DFT results

crystal & system & method & remark & net reaction energy per atom removed [eV] \\
\hline
fluorinated monoclinic ZrO2(-111), with 18.0 F per nm² & reaction Zr* + 4 F* + CF3COOH(g) → Zr vacancy + ZrF3(CF3COO)(g) + HF(g) at a top Zr atom (originally bonded to 6 F; already out on the surface, 6.4 Å from its lattice site), in a rebuilt form of the surface, 1.33 nm² cell & rev-vdW-DF2//r2SCAN+rVV10 & r2SCAN+rVV10 missed its lab check on which materials etch; the surface has many rebuilt forms, and lower ones may exist; the surface is metastable, as it has a lower form & 2.34 \\
HfF4(100) with one added HfF4 unit & reaction Hf* + 4 F* + 3 Si(CH3)3(OCH3)(g) → HfF(OCH3)3(g) + 3 SiF(CH3)3(g) at the added Hf atom (originally bonded to 6 F), 1.52 nm² cell & r2SCAN+rVV10 & this method missed its lab check on which materials etch & 1.79 \\